Relaxed structures from a DFT study of S on O's site near the interface of amorphous HfO2 on monolayer WS2

They can include metastable forms and reference structures, such as a clean host or a free molecule. Learned potentials proposed many of the starting structures, and made any amorphous part.

A periodic cell (H8Hf46O95S33W16, charge +6), relaxed in r2SCAN+rVV10:
198
Lattice="12.6808 0 0 0 10.9819 0 0 0 19.6542" pbc="T T T"
S 1.132 1.336 1.442
S 4.306 1.344 1.441
S 7.469 1.35 1.443
S 5.884 4.085 1.445
S 12.227 4.089 1.44
S 1.147 6.844 1.432
S 7.471 6.826 1.448
S 10.643 6.83 1.428
S 2.731 9.589 1.438
S 12.233 9.586 1.416
S 10.636 1.355 1.463
S 2.721 4.089 1.467
S 9.06 4.077 1.463
S 4.292 6.838 1.465
S 5.882 9.579 1.473
S 9.054 9.605 1.461
W 2.728 0.432 3.004
W 5.888 0.426 3.009
W 9.047 0.44 3.007
W 12.209 0.42 2.993
W 1.129 3.17 2.987
W 4.31 3.161 3.01
W 7.467 3.175 3.005
W 10.641 3.172 3.019
W 2.713 5.93 3.014
W 5.884 5.915 3.007
W 9.056 5.917 2.999
W 12.238 5.942 2.985
W 1.133 8.674 2.988
W 4.297 8.668 3.017
W 7.464 8.658 3.002
W 10.657 8.663 2.975
S 1.108 1.318 4.53
S 12.232 4.127 4.545
S 10.643 6.842 4.538
S 9.063 9.562 4.525
S 12.227 9.568 4.536
S 4.312 1.334 4.566
S 7.466 1.346 4.572
S 10.624 1.33 4.572
S 2.725 4.084 4.569
S 5.891 4.09 4.567
S 9.053 4.095 4.572
S 4.307 6.835 4.571
S 7.474 6.831 4.558
S 1.133 6.854 4.557
S 2.713 9.583 4.562
S 5.893 9.577 4.575
Hf 1.074 3.032 6.736
H 9.056 9.975 6.742
H 11.218 7.347 7.049
O 2.514 1.805 7.086
O 11.946 2.547 7.059
H 9.062 3.404 7.233
O 12.029 10.75 7.298
H 6.356 5.397 7.397
O 12.128 7.438 7.361
O 9.253 10.666 7.385
O 6.792 6.249 7.547
Hf 10.668 1.146 7.599
O 1.607 4.774 7.57
O 3.681 6.564 7.697
O 4.445 9.714 7.769
O 5.302 3.822 7.92
O 8.975 2.761 7.958
O 2.001 9.816 7.954
Hf 3.36 0.432 8.222
O 5.327 1.033 8.179
Hf 3.659 4.761 8.392
Hf 0.022 9.276 8.362
O 11.126 4.889 8.452
O 7.709 8.868 8.548
Hf 0.107 5.856 8.616
Hf 3.296 8.232 8.632
Hf 6.706 2.571 8.71
Hf 6.134 10.101 8.822
O 1.31 7.571 9.049
O 7.594 0.609 9.279
Hf 7.288 6.896 9.304
S 1.22 2.795 9.43
O 10.839 8.799 9.439
O 10.563 0.707 9.498
O 9.23 6.392 9.484
Hf 9.209 9.982 9.495
O 2.799 3.032 9.625
O 7.54 4.432 9.6
O 5.373 8.031 9.555
Hf 9.678 4.364 9.752
O 0.715 4.171 9.991
O 3.027 0.288 10.204
O 3.801 5.345 10.301
O 0.494 9.892 10.253
O 6.007 2.507 10.539
O 12.359 6.475 10.544
O 11.233 3.188 10.732
O 3.101 8.319 10.71
O 5.753 10.58 10.701
O 8.562 8.502 10.926
O 8.631 2.645 10.997
Hf 10.3 7.319 11.032
O 6.515 6.182 11.159
Hf 0.889 8.091 11.202
Hf 1.184 0.548 11.322
Hf 4.666 7.002 11.312
Hf 7.157 1.003 11.447
Hf 10.365 1.553 11.41
O 8.955 10.903 11.374
O 10.322 5.331 11.481
Hf 6.925 4.117 11.643
Hf 3.131 3.921 11.785
Hf 4.078 10.225 11.81
Hf 12.241 4.671 11.899
O 1.603 5.214 12.117
O 1.936 2.261 12.223
O 11.726 8.305 12.163
O 12.107 0.742 12.287
O 5.041 4.106 12.488
O 5.182 8.624 12.499
O 2.059 10.218 12.461
Hf 8.363 9.264 12.843
O 4.565 0.636 13.022
O 1.589 7.837 13.017
O 6.986 2.348 13.056
O 8.267 4.635 13.094
O 3.83 6.478 13.115
O 9.392 7.365 13.066
O 7.113 10.778 13.145
O 9.874 1.671 13.37
O 12.347 3.482 13.51
O 12.212 6.07 13.629
O 10.036 9.81 13.626
O 2.933 3.96 13.857
Hf 1.915 6.052 14.062
Hf 11.142 7.912 14.168
Hf 11.239 0.349 14.254
Hf 1.416 2.546 14.298
O 6.096 5.947 14.259
Hf 8.603 2.98 14.378
Hf 5.088 7.725 14.372
O 7.248 8.288 14.413
Hf 1.679 9.415 14.436
Hf 5.954 0.856 14.466
Hf 8.126 6.257 14.451
Hf 4.799 4.429 14.628
O 12.33 9.567 14.621
O 1.791 0.505 14.733
O 3.627 9.081 14.88
O 10.048 6.099 15.204
O 4.876 2.433 15.255
Hf 11.631 4.738 15.255
O 1.028 4.547 15.393
O 1.45 7.514 15.391
O 12.525 1.715 15.48
O 3.561 5.866 15.519
O 7.574 1.725 15.578
O 10.246 3.228 15.571
O 7.822 4.487 15.568
O 5.788 10.289 15.704
O 10.245 0.522 15.924
O 10.01 8.675 15.945
O 2.329 2.547 16.219
O 12.051 6.605 16.341
O 5.325 7.794 16.396
O 7.927 6.905 16.522
Hf 7.157 8.877 16.617
O 5.349 4.476 16.709
O 1.705 9.632 16.683
Hf 1.333 0.674 16.82
Hf 3.972 9.482 16.897
Hf 11.285 2.076 17.151
Hf 4.299 2.389 17.21
O 11.895 4.104 17.244
Hf 10.232 7.058 17.16
O 8.159 10.491 17.247
Hf 0.893 7.713 17.281
O 3.396 0.487 17.409
Hf 1.299 3.965 17.379
Hf 7.265 5.059 17.399
Hf 10.321 10.137 17.445
O 12.129 0.088 17.536
Hf 3.87 5.977 17.516
Hf 7.804 1.521 17.557
O 1.684 5.915 17.899
O 3.146 7.897 17.867
O 5.876 1.508 18.038
O 11.684 8.383 18.026
O 0.597 2.202 18.118
O 3.318 3.978 18.135
O 7.87 3.409 18.215
O 5.739 9.423 18.182
O 9.796 1.253 18.305
O 9.233 5.622 18.308
O 9.028 8.452 18.307
H 5.929 10.32 18.507
H 9.619 4.793 18.616
O 5.74 6.148 18.573
H 5.899 7.052 18.876
H 8.877 8.186 19.218

A periodic cell (H8Hf46O95S33W16, charge +4), relaxed in HSE06+D3(BJ):
198
Lattice="12.6808 0 0 0 10.9819 0 0 0 19.6542" pbc="T T T"
S 1.14 1.325 1.498
S 4.315 1.334 1.486
S 7.485 1.338 1.488
S 10.654 1.345 1.516
S 2.73 4.074 1.512
S 5.898 4.07 1.492
S 9.082 4.067 1.508
S 12.239 4.077 1.497
S 1.156 6.835 1.473
S 4.303 6.83 1.503
S 7.488 6.819 1.489
S 10.657 6.82 1.476
S 2.742 9.583 1.48
S 5.897 9.572 1.502
S 9.065 9.59 1.51
S 12.245 9.585 1.468
W 2.743 0.419 3.045
W 5.902 0.417 3.043
W 12.225 0.408 3.047
W 1.144 3.161 3.036
W 7.484 3.164 3.044
W 2.725 5.922 3.046
W 5.899 5.906 3.039
W 9.072 5.909 3.039
W 12.256 5.933 3.026
W 7.474 8.646 3.038
W 1.151 8.664 3.024
W 4.316 8.66 3.045
W 10.669 8.652 3.019
W 9.058 0.428 3.05
W 4.325 3.149 3.05
W 10.656 3.164 3.069
S 1.127 1.303 4.569
S 4.331 1.321 4.596
S 7.473 1.337 4.602
S 10.63 1.318 4.606
S 2.746 4.084 4.596
S 5.905 4.083 4.593
S 9.06 4.089 4.604
S 12.246 4.127 4.58
S 1.153 6.848 4.585
S 4.321 6.829 4.59
S 7.484 6.823 4.586
S 10.654 6.833 4.571
S 9.069 9.545 4.557
S 12.244 9.549 4.57
S 2.732 9.567 4.589
S 5.904 9.567 4.6
Hf 1.079 3.055 6.689
H 9.072 10.03 6.688
H 11.339 7.362 6.867
O 2.526 1.864 7.125
O 11.972 2.578 7.104
H 9.018 3.413 7.185
O 12.17 7.463 7.345
O 12.039 10.791 7.323
H 6.331 5.428 7.379
O 9.267 10.673 7.377
Hf 10.673 1.18 7.554
O 1.596 4.785 7.576
O 6.771 6.264 7.561
O 3.662 6.572 7.716
O 4.44 9.728 7.769
O 8.953 2.8 7.932
O 5.287 3.841 7.935
O 2 9.83 7.946
Hf 3.353 0.447 8.194
O 5.318 1.05 8.173
Hf 0.021 9.298 8.345
Hf 3.638 4.769 8.39
O 11.111 4.937 8.448
Hf 0.101 5.876 8.602
Hf 3.288 8.25 8.618
O 7.694 8.897 8.55
Hf 6.696 2.598 8.693
Hf 6.127 10.133 8.804
O 1.302 7.595 9.057
O 7.58 0.63 9.261
Hf 7.27 6.928 9.293
S 1.212 2.829 9.437
O 10.837 8.824 9.425
O 10.53 0.748 9.463
O 9.206 6.415 9.482
O 5.362 8.047 9.549
Hf 9.209 10.012 9.464
O 7.538 4.442 9.601
O 2.773 3.086 9.66
Hf 9.671 4.395 9.735
O 0.681 4.19 9.986
O 3.023 0.316 10.18
O 0.496 9.916 10.241
O 3.787 5.369 10.3
O 6.01 2.526 10.526
O 12.358 6.501 10.533
O 11.206 3.227 10.729
O 3.1 8.34 10.693
O 5.749 10.598 10.685
O 8.571 8.534 10.913
O 8.62 2.661 10.985
Hf 10.296 7.348 11.003
O 6.498 6.201 11.138
Hf 0.886 8.118 11.189
Hf 1.191 0.578 11.302
Hf 4.653 7.019 11.299
O 8.946 10.928 11.346
Hf 7.154 1.026 11.428
Hf 10.355 1.578 11.377
O 10.319 5.368 11.463
Hf 6.919 4.132 11.634
Hf 3.125 3.947 11.784
Hf 4.076 10.248 11.79
Hf 12.231 4.705 11.893
O 1.593 5.231 12.117
O 11.722 8.323 12.135
O 12.104 0.778 12.238
O 1.947 2.275 12.224
O 2.062 10.24 12.438
O 5.037 4.125 12.476
O 5.162 8.643 12.483
Hf 8.362 9.289 12.823
O 4.581 0.648 12.999
O 6.987 2.369 13.037
O 9.387 7.396 13.045
O 1.593 7.855 12.999
O 8.259 4.658 13.081
O 3.832 6.492 13.108
O 7.118 10.804 13.124
O 9.874 1.699 13.335
O 12.354 3.512 13.49
O 12.213 6.096 13.634
O 10.036 9.836 13.588
O 2.929 3.986 13.847
Hf 1.903 6.074 14.055
Hf 11.127 7.953 14.132
Hf 11.243 0.381 14.215
O 6.098 5.974 14.243
Hf 1.412 2.57 14.284
Hf 5.959 0.878 14.449
Hf 8.607 3.005 14.362
Hf 8.133 6.285 14.449
Hf 5.091 7.75 14.356
O 7.246 8.304 14.388
Hf 1.67 9.431 14.421
Hf 4.791 4.465 14.618
O 12.329 9.605 14.551
O 1.786 0.517 14.709
O 3.608 9.071 14.865
O 4.877 2.455 15.23
O 10.071 6.152 15.186
Hf 11.633 4.762 15.265
O 12.525 1.73 15.44
O 1.028 4.554 15.38
O 1.373 7.533 15.37
O 10.25 3.255 15.534
O 7.84 4.524 15.547
O 3.546 5.89 15.508
O 7.574 1.752 15.554
O 5.772 10.291 15.652
O 10.257 0.537 15.872
O 10.074 8.685 15.906
O 2.325 2.554 16.192
O 12.062 6.521 16.447
O 5.31 7.815 16.377
O 7.928 6.943 16.506
Hf 7.123 8.899 16.616
O 5.354 4.509 16.67
O 1.7 9.64 16.655
Hf 1.337 0.686 16.794
Hf 3.955 9.483 16.88
Hf 11.291 2.069 17.127
Hf 4.302 2.391 17.188
O 11.906 4.066 17.225
Hf 10.255 7.096 17.166
O 8.158 10.502 17.164
Hf 0.893 7.707 17.286
O 3.394 0.496 17.369
Hf 1.302 3.961 17.37
Hf 7.284 5.075 17.39
Hf 10.326 10.164 17.405
O 12.131 0.104 17.486
Hf 7.811 1.53 17.54
Hf 3.868 5.978 17.512
O 3.125 7.9 17.834
O 1.707 5.907 17.889
O 5.878 1.519 17.994
O 11.705 8.417 17.989
O 0.614 2.19 18.084
O 3.325 3.976 18.091
O 5.714 9.471 18.147
O 9.796 1.241 18.246
O 7.886 3.416 18.153
O 9.235 5.641 18.267
O 9.066 8.508 18.287
H 5.88 10.36 18.491
O 5.74 6.099 18.553
H 9.609 4.856 18.672
H 5.917 6.874 19.091
H 8.956 8.397 19.232

A periodic cell (H8Hf46O95S33W16, charge +3, net moment 1 μB), relaxed in HSE06+D3(BJ):
198
Lattice="12.6808 0 0 0 10.9819 0 0 0 19.6542" pbc="T T T"
S 0.967 6.986 1.437
S 2.557 9.734 1.443
S 12.055 9.747 1.439
S 0.96 1.488 1.496
S 4.137 1.494 1.456
S 7.303 1.499 1.469
S 10.476 1.506 1.505
S 2.542 4.229 1.465
S 5.722 4.221 1.472
S 8.895 4.226 1.497
S 12.053 4.229 1.463
S 4.136 6.981 1.455
S 7.31 6.981 1.466
S 10.468 6.972 1.453
S 5.709 9.74 1.474
S 8.876 9.749 1.472
W 2.574 0.564 3.012
W 5.717 0.579 3.02
W 8.873 0.583 3.023
W 12.045 0.557 3.03
W 0.962 3.347 3.023
W 4.131 3.318 3.017
W 7.3 3.319 3.031
W 2.552 6.069 2.996
W 5.719 6.063 3.009
W 8.886 6.07 3.02
W 12.064 6.074 2.995
W 0.964 8.816 2.986
W 4.13 8.811 3.007
W 7.285 8.808 3.005
W 10.482 8.807 2.988
W 10.482 3.333 3.051
S 0.979 1.483 4.526
S 0.975 6.988 4.539
S 10.477 6.988 4.548
S 8.878 9.698 4.519
S 12.061 9.694 4.539
S 4.143 1.491 4.569
S 7.289 1.488 4.581
S 10.445 1.475 4.575
S 5.709 4.244 4.569
S 2.56 4.259 4.564
S 8.881 4.252 4.586
S 12.068 4.28 4.57
S 4.133 6.981 4.552
S 7.294 6.988 4.559
S 2.545 9.711 4.558
S 5.711 9.723 4.571
H 9.029 9.97 6.644
H 11.192 7.747 6.907
O 11.785 2.649 7.037
H 8.801 3.455 6.971
Hf 0.817 1.709 7.141
O 12.045 0.102 7.211
O 12.079 7.792 7.278
O 9.338 10.566 7.334
O 2.671 2.463 7.357
H 6.202 5.525 7.379
Hf 10.413 1.337 7.455
O 6.849 6.23 7.528
O 8.736 2.74 7.623
O 3.81 6.353 7.731
O 5.342 3.827 7.874
O 1.508 4.936 7.868
O 1.635 0.137 8.13
O 5.42 1.061 8.141
O 4.147 9.824 8.132
Hf 3.441 4.452 8.337
Hf 0.104 6.109 8.383
Hf 0.007 9.559 8.427
O 11.198 4.977 8.488
Hf 6.719 2.684 8.608
O 7.636 8.91 8.56
Hf 3.457 1.055 8.662
O 1.413 8.033 8.667
Hf 3.497 7.995 8.675
Hf 6.041 10.141 8.818
O 7.62 0.581 9.253
Hf 7.3 6.899 9.266
O 10.469 0.856 9.366
O 10.902 8.978 9.421
Hf 9.153 10.062 9.426
O 9.284 6.5 9.464
O 7.69 4.446 9.577
O 5.406 7.912 9.592
S 0.634 2.394 9.733
O 3.416 2.804 9.803
Hf 9.801 4.511 9.789
O 3.673 5.342 10.243
O 0.542 9.89 10.339
O 1.008 3.769 10.354
O 12.667 6.55 10.376
O 3.115 0.209 10.473
O 6.146 2.532 10.5
O 3.13 8.076 10.742
O 5.798 10.591 10.714
O 11.273 3.276 10.756
O 8.634 8.57 10.903
O 8.721 2.659 11.02
Hf 10.374 7.462 10.96
O 6.602 6.142 11.115
Hf 1.053 8.101 11.238
O 9.036 10.943 11.338
Hf 7.242 1.036 11.395
Hf 10.437 1.568 11.368
O 10.523 5.495 11.417
Hf 4.689 6.744 11.377
Hf 1.295 0.463 11.482
Hf 3.123 3.81 11.613
Hf 6.996 4.113 11.603
Hf 12.393 4.731 11.922
Hf 4.17 10.113 11.886
O 1.687 5.237 12.148
O 11.817 8.254 12.133
O 12.128 0.716 12.282
O 2.015 2.145 12.328
O 5.05 4.265 12.337
O 5.3 8.495 12.444
O 2.147 9.995 12.513
Hf 8.41 9.276 12.824
O 7 2.379 13.031
O 8.37 4.637 13.046
O 9.445 7.38 13.011
O 4.598 0.516 13.107
O 1.585 7.745 13.087
O 7.184 10.807 13.1
O 9.937 1.664 13.331
O 3.899 6.494 13.253
O 12.443 3.488 13.479
O 10.094 9.797 13.579
O 12.287 6.047 13.677
O 3.007 3.916 13.799
Hf 1.984 5.981 14.098
Hf 11.178 7.904 14.113
Hf 11.308 0.333 14.222
O 6.179 5.942 14.239
Hf 1.497 2.527 14.302
Hf 8.677 2.971 14.332
Hf 8.217 6.245 14.429
Hf 5.213 7.749 14.36
O 7.352 8.277 14.402
Hf 6.029 0.828 14.46
Hf 1.722 9.316 14.491
Hf 4.832 4.431 14.574
O 12.378 9.541 14.562
O 1.824 0.426 14.722
O 3.687 9.008 14.883
O 4.951 2.423 15.204
O 10.158 6.129 15.174
Hf 11.704 4.704 15.285
O 12.589 1.686 15.441
O 1.095 4.471 15.405
O 7.662 1.708 15.532
O 10.314 3.215 15.529
O 7.929 4.489 15.519
O 1.454 7.436 15.45
O 3.568 5.723 15.582
O 5.867 10.211 15.635
O 10.316 0.493 15.882
O 10.153 8.637 15.91
O 2.414 2.484 16.204
O 5.394 7.752 16.392
O 12.132 6.413 16.533
O 8.011 6.89 16.502
Hf 7.207 8.84 16.637
O 5.441 4.439 16.659
O 1.773 9.563 16.705
Hf 1.423 0.615 16.796
Hf 4.032 9.401 16.9
Hf 11.371 2.002 17.129
Hf 4.39 2.34 17.168
O 11.984 3.979 17.242
Hf 10.326 7.048 17.171
O 8.238 10.447 17.159
O 3.487 0.426 17.353
Hf 1.382 3.886 17.392
Hf 7.356 5.018 17.364
Hf 0.967 7.616 17.35
Hf 10.403 10.108 17.413
O 12.208 0.041 17.477
Hf 7.905 1.478 17.512
Hf 3.945 5.884 17.547
O 3.205 7.816 17.854
O 5.97 1.449 17.953
O 1.784 5.818 17.957
O 11.767 8.367 18.004
O 0.701 2.112 18.09
O 7.973 3.362 18.126
O 3.415 3.888 18.119
O 5.796 9.435 18.15
O 9.875 1.174 18.253
O 9.309 5.585 18.257
O 9.129 8.459 18.299
H 5.952 10.338 18.464
O 5.824 6.019 18.555
H 9.682 4.799 18.66
H 6.012 6.745 19.155
H 9.027 8.321 19.242

A periodic cell (H8Hf46O95S33W16, charge +3, net moment 1 μB), relaxed in HSE06+D3(BJ):
198
Lattice="12.6808 0 0 0 10.9819 0 0 0 19.6542" pbc="T T T"
S 1.082 1.318 1.482
S 4.26 1.33 1.473
S 7.426 1.336 1.478
S 10.595 1.341 1.505
S 2.674 4.071 1.495
S 5.843 4.067 1.482
S 9.024 4.066 1.501
S 12.178 4.073 1.478
S 1.102 6.833 1.458
S 4.248 6.823 1.492
S 7.431 6.815 1.485
S 10.595 6.819 1.466
S 2.685 9.576 1.468
S 5.838 9.565 1.495
S 9.002 9.583 1.503
S 12.184 9.58 1.459
W 2.686 0.414 3.03
W 5.843 0.413 3.032
W 8.999 0.423 3.038
W 12.167 0.404 3.034
W 4.267 3.145 3.037
W 1.085 3.157 3.017
W 7.426 3.16 3.036
W 2.668 5.916 3.033
W 5.841 5.901 3.032
W 9.015 5.905 3.034
W 12.199 5.932 3.006
W 7.414 8.642 3.033
W 10.61 8.648 3.011
W 1.093 8.66 3.013
W 4.257 8.653 3.036
W 10.601 3.162 3.058
S 9.009 9.543 4.549
S 1.073 1.302 4.551
S 4.271 1.317 4.583
S 7.415 1.331 4.592
S 10.57 1.311 4.588
S 2.682 4.074 4.582
S 5.845 4.077 4.584
S 9.006 4.083 4.596
S 12.195 4.133 4.557
S 1.094 6.841 4.569
S 4.26 6.823 4.583
S 7.425 6.818 4.581
S 10.604 6.828 4.564
S 12.186 9.547 4.562
S 2.672 9.564 4.578
S 5.843 9.563 4.592
Hf 1.043 3.03 6.712
H 9.064 10.029 6.681
O 11.878 2.576 6.895
H 11.357 7.335 6.93
O 2.486 1.825 7.101
H 9.028 3.416 7.185
O 12.073 10.814 7.348
H 6.313 5.443 7.424
O 12.203 7.442 7.377
O 9.29 10.668 7.363
Hf 10.677 1.176 7.544
O 1.59 4.73 7.601
O 6.792 6.27 7.565
O 3.614 6.539 7.772
O 4.439 9.763 7.804
O 8.954 2.799 7.928
O 5.361 3.872 7.913
O 2.018 9.853 7.979
O 5.342 1.067 8.18
Hf 3.364 0.505 8.259
Hf 0.061 9.305 8.36
Hf 3.648 4.662 8.468
O 11.176 4.904 8.482
O 7.71 8.906 8.545
Hf 0.162 5.86 8.637
Hf 3.318 8.235 8.633
Hf 6.719 2.612 8.686
Hf 6.134 10.137 8.822
O 1.321 7.61 9.087
O 7.605 0.622 9.266
Hf 7.298 6.935 9.296
S 0.827 2.672 9.399
O 10.851 8.834 9.426
O 10.53 0.766 9.462
O 9.245 6.427 9.462
Hf 9.221 10.019 9.463
O 7.572 4.461 9.613
O 5.395 8.063 9.559
O 3.127 3.116 9.733
Hf 9.697 4.407 9.755
O 0.741 4.12 10.037
O 3.04 0.297 10.232
O 3.769 5.494 10.316
O 0.501 9.918 10.255
O 6.064 2.534 10.527
O 12.391 6.501 10.551
O 3.133 8.364 10.72
O 5.763 10.618 10.702
O 11.207 3.247 10.769
O 8.588 8.536 10.911
O 8.649 2.663 10.994
Hf 10.324 7.363 10.994
O 6.537 6.216 11.144
Hf 0.923 8.13 11.199
Hf 1.213 0.592 11.308
Hf 4.687 7.029 11.317
Hf 7.184 1.036 11.425
Hf 10.38 1.575 11.382
O 8.971 10.925 11.352
O 10.338 5.391 11.465
Hf 3.129 3.927 11.641
Hf 6.933 4.143 11.632
Hf 4.085 10.245 11.806
Hf 12.261 4.716 11.903
O 1.603 5.243 12.11
O 11.742 8.327 12.14
O 12.11 0.767 12.25
O 1.911 2.274 12.228
O 5.036 4.154 12.423
O 5.207 8.663 12.503
O 2.065 10.229 12.453
Hf 8.381 9.295 12.823
O 4.578 0.642 13.03
O 6.995 2.38 13.043
O 9.402 7.402 13.045
O 1.613 7.851 13.013
O 8.283 4.66 13.083
O 3.864 6.527 13.141
O 7.144 10.816 13.127
O 9.887 1.694 13.342
O 12.363 3.523 13.507
O 12.229 6.102 13.643
O 10.053 9.838 13.594
O 2.943 3.982 13.814
Hf 1.934 6.061 14.04
Hf 11.145 7.953 14.127
Hf 11.27 0.381 14.215
O 6.12 5.976 14.242
Hf 1.441 2.586 14.269
Hf 5.974 0.879 14.444
Hf 8.628 3.006 14.357
Hf 8.153 6.285 14.447
Hf 5.119 7.762 14.361
O 7.277 8.311 14.4
Hf 1.689 9.426 14.427
Hf 4.787 4.463 14.57
O 12.346 9.601 14.562
O 1.805 0.515 14.715
O 3.628 9.072 14.875
O 4.9 2.466 15.215
O 10.093 6.157 15.188
Hf 11.655 4.761 15.266
O 12.547 1.73 15.441
O 1.05 4.554 15.382
O 1.397 7.523 15.376
O 10.269 3.255 15.538
O 7.875 4.527 15.549
O 3.555 5.866 15.512
O 7.597 1.754 15.553
O 5.797 10.285 15.65
O 10.278 0.535 15.874
O 10.091 8.686 15.911
O 2.356 2.557 16.19
O 5.331 7.812 16.387
O 12.082 6.51 16.464
O 7.947 6.944 16.512
Hf 7.146 8.901 16.613
O 5.375 4.504 16.658
O 1.722 9.64 16.665
Hf 1.365 0.688 16.787
Hf 3.975 9.483 16.883
Hf 11.316 2.068 17.123
Hf 4.329 2.405 17.172
O 11.93 4.06 17.228
Hf 10.276 7.095 17.165
O 8.179 10.501 17.176
Hf 0.919 7.701 17.284
O 3.421 0.499 17.363
Hf 1.328 3.96 17.365
Hf 7.296 5.073 17.38
Hf 10.353 10.162 17.403
O 12.155 0.106 17.491
Hf 7.835 1.532 17.533
Hf 3.891 5.972 17.503
O 3.147 7.897 17.837
O 1.733 5.902 17.897
O 5.899 1.517 17.982
O 11.728 8.42 17.987
O 0.644 2.19 18.082
O 3.352 3.974 18.096
O 5.737 9.482 18.148
O 9.817 1.25 18.245
O 7.894 3.418 18.158
O 9.255 5.636 18.264
O 9.096 8.506 18.294
H 5.901 10.379 18.471
O 5.756 6.096 18.556
H 9.629 4.842 18.652
H 5.934 6.885 19.072
H 8.988 8.396 19.239

A periodic cell (H8Hf46O95S33W16, charge +2), relaxed in HSE06+D3(BJ):
198
Lattice="12.6808 0 0 0 10.9819 0 0 0 19.6542" pbc="T T T"
S 0.916 7.02 1.433
S 4.088 7.013 1.448
S 2.503 9.77 1.438
S 12.003 9.784 1.44
S 0.907 1.524 1.494
S 4.085 1.53 1.452
S 7.253 1.536 1.467
S 10.426 1.543 1.506
S 2.49 4.261 1.462
S 5.671 4.254 1.471
S 8.843 4.262 1.5
S 12.001 4.262 1.464
S 7.262 7.016 1.467
S 10.417 7.007 1.456
S 5.658 9.776 1.468
S 8.825 9.785 1.468
W 2.52 0.601 3.009
W 5.665 0.614 3.014
W 8.822 0.618 3.021
W 11.998 0.595 3.032
W 0.911 3.378 3.024
W 4.08 3.353 3.014
W 7.249 3.354 3.032
W 2.503 6.104 2.99
W 5.668 6.098 3.007
W 8.836 6.106 3.023
W 12.015 6.108 2.994
W 4.079 8.846 2.999
W 7.234 8.844 3.001
W 10.431 8.844 2.989
W 0.914 8.85 2.983
W 10.43 3.369 3.053
S 0.931 1.519 4.534
S 0.929 7.021 4.534
S 4.081 7.018 4.546
S 8.825 9.734 4.516
S 12.011 9.73 4.541
S 4.092 1.524 4.565
S 7.236 1.521 4.579
S 10.396 1.508 4.574
S 2.509 4.295 4.561
S 5.656 4.28 4.568
S 8.829 4.287 4.588
S 12.019 4.315 4.571
S 7.24 7.025 4.559
S 10.429 7.024 4.55
S 2.496 9.746 4.553
S 5.657 9.758 4.564
H 9.003 9.99 6.64
H 11.232 7.749 6.924
O 11.785 2.647 6.976
H 8.753 3.447 6.959
Hf 0.823 1.72 7.217
O 12.036 0.106 7.261
O 2.696 2.464 7.325
O 12.123 7.777 7.284
O 9.329 10.585 7.32
H 6.254 5.493 7.397
Hf 10.415 1.352 7.451
O 6.89 6.212 7.533
O 8.695 2.707 7.58
O 3.836 6.323 7.657
O 5.386 3.817 7.835
O 1.518 4.906 7.877
O 1.678 0.054 8.037
O 4.17 9.722 8.141
O 5.375 1.041 8.176
Hf 3.47 4.431 8.297
Hf 0.122 6.083 8.398
Hf 0.07 9.551 8.421
O 11.212 4.952 8.51
Hf 6.718 2.653 8.615
O 7.629 8.913 8.555
Hf 3.412 1.081 8.704
Hf 3.542 7.907 8.709
O 1.449 7.979 8.717
Hf 6.024 10.13 8.834
O 7.604 0.582 9.249
Hf 7.326 6.902 9.271
O 10.406 0.886 9.36
O 10.916 9.004 9.408
Hf 9.154 10.075 9.415
O 9.311 6.513 9.454
O 7.714 4.418 9.583
O 5.43 7.838 9.624
S 0.71 2.214 9.727
O 3.523 2.855 9.783
Hf 9.816 4.529 9.828
O 3.658 5.398 10.183
O 0.581 9.869 10.332
O 1.028 3.654 10.414
O 12.676 6.535 10.38
O 3.158 0.168 10.484
O 6.152 2.52 10.513
O 5.833 10.546 10.741
O 3.179 8.069 10.801
O 11.198 3.334 10.853
Hf 10.4 7.495 10.941
O 8.642 8.57 10.893
O 8.707 2.618 11.048
O 6.668 6.131 11.13
Hf 1.099 8.078 11.231
O 9.05 10.929 11.336
Hf 7.264 1.033 11.402
Hf 10.481 1.57 11.352
O 10.539 5.554 11.433
Hf 4.732 6.66 11.414
Hf 1.317 0.458 11.478
Hf 3.064 3.812 11.553
Hf 7.004 4.1 11.596
Hf 12.399 4.716 11.883
Hf 4.182 10.04 11.877
O 1.695 5.272 12.107
O 11.845 8.255 12.131
O 12.151 0.699 12.307
O 2.078 2.105 12.349
O 5.028 4.367 12.267
O 5.357 8.447 12.448
O 2.163 9.968 12.517
Hf 8.422 9.277 12.816
O 6.967 2.393 13.045
O 8.389 4.626 13.041
O 9.454 7.388 13.015
O 4.609 0.432 13.128
O 1.588 7.734 13.098
O 7.226 10.825 13.127
O 9.952 1.649 13.326
O 3.908 6.496 13.304
O 12.489 3.492 13.476
O 10.109 9.788 13.575
O 12.313 6.044 13.691
O 3.004 3.928 13.765
Hf 1.977 5.968 14.088
Hf 11.199 7.895 14.098
Hf 11.318 0.321 14.218
O 6.197 5.936 14.24
Hf 1.518 2.516 14.295
Hf 8.692 2.957 14.315
Hf 8.239 6.238 14.419
Hf 5.236 7.753 14.366
O 7.376 8.276 14.416
Hf 6.023 0.818 14.455
Hf 1.737 9.305 14.487
Hf 4.824 4.444 14.551
O 12.393 9.528 14.575
O 1.845 0.412 14.731
O 3.702 8.995 14.894
O 4.949 2.43 15.181
O 10.178 6.127 15.17
Hf 11.724 4.695 15.275
O 12.607 1.673 15.438
O 1.111 4.461 15.414
O 7.675 1.703 15.526
O 10.332 3.207 15.517
O 7.962 4.483 15.514
O 1.48 7.424 15.459
O 3.557 5.679 15.602
O 5.881 10.196 15.641
O 10.327 0.488 15.886
O 10.167 8.634 15.914
O 2.433 2.479 16.202
O 5.411 7.735 16.403
O 12.15 6.397 16.543
O 8.031 6.882 16.504
O 5.46 4.429 16.649
Hf 7.225 8.831 16.632
O 1.793 9.554 16.718
Hf 1.443 0.605 16.792
Hf 4.048 9.393 16.903
Hf 11.389 1.992 17.12
Hf 4.408 2.345 17.152
O 11.998 3.966 17.241
Hf 10.346 7.04 17.163
O 8.253 10.436 17.173
O 3.509 0.422 17.349
Hf 1.397 3.88 17.39
Hf 7.374 5.006 17.351
Hf 0.986 7.605 17.352
Hf 10.422 10.099 17.412
O 12.225 0.034 17.479
Hf 7.925 1.471 17.497
Hf 3.961 5.872 17.549
O 5.988 1.448 17.936
O 3.224 7.805 17.86
O 1.8 5.807 17.974
O 11.788 8.36 18.004
O 0.722 2.104 18.088
O 7.99 3.354 18.124
O 3.435 3.877 18.125
O 5.814 9.425 18.155
O 9.893 1.173 18.253
O 9.331 5.575 18.253
O 9.158 8.448 18.31
H 5.974 10.329 18.46
H 9.708 4.781 18.636
O 5.844 6.004 18.557
H 6.035 6.749 19.132
H 9.072 8.291 19.251
